r2SCAN gives Al5CuMo2 [P4/mmm] a ρ of 5.59 g/cc, an E_hull (compound itself excluded from the hull) of 50 meV/atom, an E_coh per atom of 4.45 eV atom⁻¹ and an electronic DOS g(EF) of 0.10 per eV per atom.
r2SCAN predicts that Ga3Ba2Ge [Fmmm] has a ρ of 5.44 g/cc, an E_hull (compound itself excluded from the hull) of -11 meV/atom, an E_coh per atom of 3.38 eV atom⁻¹ and an electronic DOS g(EF) of 0.33 per eV per atom.
r2SCAN+rVV10 predicts that Ba2GeTe2Se2 [P21/m] has a ρ of 5.34 g/cc, an E_hull (compound itself excluded from the hull) of -10 meV/atom and an E_coh per atom of 4.16 eV atom⁻¹.
r2SCAN predicts that Ga3Fe3Mn2 [Pmmm] has a ρ of 7.80 g/cc, an E_hull (compound itself excluded from the hull) of 47 meV/atom, an E_coh per atom of 3.76 eV atom⁻¹ and an electronic DOS g(EF) of 0.51 per eV per atom.
r2SCAN gives W7Ti [P4/mmm] a ρ of 17.50 g/cc, an E_hull (compound itself excluded from the hull) of 0 meV/atom, an E_coh per atom of 7.62 eV atom⁻¹ and an electronic DOS g(EF) of 0.35 per eV per atom.
r2SCAN gives TlIn2GaTe4 [I222] a ρ of 6.46 g/cc, an E_hull (compound itself excluded from the hull) of 57 meV/atom and an E_coh per atom of 2.77 eV atom⁻¹.
r2SCAN+rVV10 predicts that Ga4GeSb2Se [I-42m] has a ρ of 5.39 g/cc, an E_hull (compound itself excluded from the hull) of 27 meV/atom and an E_coh per atom of 3.31 eV atom⁻¹.
r2SCAN gives ScBiO3 [C2/c] a ρ of 7.28 g/cc, an E_hull (compound itself excluded from the hull) of 25 meV/atom and an E_coh per atom of 5.51 eV atom⁻¹.
r2SCAN predicts that CaFeAl4 [Pmma] has a ρ of 3.17 g/cc, an E_hull (compound itself excluded from the hull) of 49 meV/atom, an E_coh per atom of 3.78 eV atom⁻¹ and an electronic DOS g(EF) of 0.30 per eV per atom.
r2SCAN gives Ni2HgSe3 [P-3m1] a ρ of 8.03 g/cc, an E_hull (compound itself excluded from the hull) of -21 meV/atom, an E_coh per atom of 3.23 eV atom⁻¹ and an electronic DOS g(EF) of 0.20 per eV per atom.
r2SCAN gives Re2TaHf [Fm-3m] a ρ of 18.18 g/cc, an E_hull (compound itself excluded from the hull) of 7 meV/atom, an E_coh per atom of 7.79 eV atom⁻¹ and an electronic DOS g(EF) of 0.54 per eV per atom.
r2SCAN gives Hf6ScN [C2/c] a ρ of 11.68 g/cc, an E_hull (compound itself excluded from the hull) of 30 meV/atom, an E_coh per atom of 6.44 eV atom⁻¹ and an electronic DOS g(EF) of 0.69 per eV per atom.